Si-I, potassium interstitial defect, in the lowest form on its migration path by r2SCAN (remark: this method missed its lab check) → relaxation volume (charge +1, Fermi level at the valence band top) 27.4 Å³, relaxation volume (charge +1, Fermi level at the conduction band bottom) 24.6 Å³
m-HfO2, phosphorus atom occupying a hafnium lattice site, in its lowest form at each charge by r2SCAN (remark: not checked against measurements) → relaxation volume (charge -1, Fermi level at the valence band top) 7.3 Å³, relaxation volume (charge -1, Fermi level at the conduction band bottom) 6.5 Å³, slope of the formation energy with tensile biaxial strain in the (001) plane (charge -1, Fermi level at the valence band top) -65 meV/%, slope of the formation energy with tensile strain under uniaxial stress along [100] (charge -1, Fermi level at the valence band top) -116 meV/%
α-Al2O3, magnesium atom occupying an aluminum lattice site neighboring a fluorine atom occupying an oxygen lattice site, in its lowest form at each charge by HSE06 (remark: not checked against measurements) → relaxation volume (charge +1, Fermi level at the valence band top) 6.0 Å³, relaxation volume (charge +1, Fermi level at the conduction band bottom) 14.2 Å³
3C-SiC, boron atom occupying a carbon lattice site, in its lowest form at each charge by DD-r2SCAN (remark: not checked against measurements) → relaxation volume (charge -1, Fermi level at the valence band top) 5.4 Å³, relaxation volume (charge -1, Fermi level at the conduction band bottom) 5.7 Å³, slope of the formation energy with tensile biaxial strain in the (001) plane (charge -1, Fermi level at the valence band top) -106 meV/%, slope of the formation energy with tensile strain under uniaxial stress along [110] (charge -1, Fermi level at the valence band top) -56 meV/%
wurtzite AlN (P63mc), potassium atom occupying an aluminum lattice site, in its lowest form at each charge by r2SCAN (remark: not checked against measurements) → relaxation volume (charge -1, Fermi level at the valence band top) 15.9 Å³, relaxation volume (charge -1, Fermi level at the conduction band bottom) 9.2 Å³, slope of the formation energy with tensile biaxial strain in the (001) plane (charge -1, Fermi level at the valence band top) -448 meV/%, slope of the formation energy with tensile strain under uniaxial stress along [100] (charge -1, Fermi level at the valence band top, minimum over orientations) -165 meV/%, slope of the formation energy with tensile strain under uniaxial stress along [100] (charge -1, Fermi level at the valence band top, maximum over orientations) -149 meV/%
bixbyite In2O3 (Ia-3), Cr on In's site, in its lowest form at each charge by HSE06 (remark: not checked against measurements) → relaxation volume (charge +1, Fermi level at the valence band top) -10.3 Å³, relaxation volume (charge +1, Fermi level at the conduction band bottom) -4.3 Å³
InGaZnO4 (P2/m), indium self-interstitial, with its cations ordered, in its lowest form at each charge by HSE06 (remark: not checked against measurements) → relaxation volume (charge +3, Fermi level at the valence band top) 32.1 Å³, relaxation volume (charge +3, Fermi level at the conduction band bottom) 43.2 Å³, slope of the formation energy with tensile biaxial strain in the (001) plane (charge +3, Fermi level at the valence band top) 231 meV/%, slope of the formation energy with tensile strain under uniaxial stress along [100] (charge +3, Fermi level at the valence band top) 19 meV/%